Task: estimate the rev-vdW-DF2 result for the net ALD reaction RuCl4(g) + 4/3 SiH3CH3(g) → Ru(s) + 2 H2(g) + 4/3 SiCl3CH3(g) (remark: this method missed its lab check, putting depositions too far uphill).
Answer: electronic energy of reaction -5.41 eV, thermodynamic driving force as ΔG of reaction at 200 °C, each gas at 1 bar -5.75 eV, thermodynamic driving force as ΔG of reaction at 300 °C, each gas at 1 bar -5.81 eV and thermodynamic driving force as ΔG of reaction at 400 °C, each gas at 1 bar -5.88 eV